We ran MACE-MPA-0 (machine-learned potential) on Sr2HfRuO6 [C2/m, no. 12] and found that its lowest zone-center optical phonon frequency (negative if imaginary) is 55.57 1/cm.

We ran DFT-PBE on calcite-type scandium borate [R-3c, no. 167] (at 6 GPa) and found that its lowest zone-center optical phonon frequency (negative if imaginary) is 173.6 1/cm and its ε_∞ (isotropic average) is 3.910.

We ran PBE+D3(BJ) on NaBiO2 [P4mm, no. 99] and found that its lowest zone-center optical phonon frequency (negative if imaginary) is 164.2 1/cm.

When hcp lithium (-2% uniaxial strain along [11-20]) is calculated with optB88-vdW, the lowest zone-center optical phonon frequency (negative if imaginary) is 131.2 1/cm.

When YSc2N3 [C2/m, no. 12] (+1.5% biaxial strain in the (001) plane) is calculated with DFT (r2SCAN), the lowest zone-center optical phonon frequency (negative if imaginary) is 147.1 1/cm.

When MnCdSb2S2 [Pm, no. 6] is calculated with SevenNet-l3i5 (machine-learned potential), the lowest zone-center optical phonon frequency (negative if imaginary) is 46.18 1/cm.

We ran AM05 on WSi [P-6m2] and found that its lowest zone-center optical phonon frequency (negative if imaginary) is 331.2 1/cm.

When ZrTiCo2P2 [P-4m2, no. 115] is calculated with DFT (r2SCAN), the lowest zone-center optical phonon frequency (negative if imaginary) is 165.3 1/cm, the ε_∞ (isotropic average) is 16.90 and the mean long-wavelength refractive index is 4.111.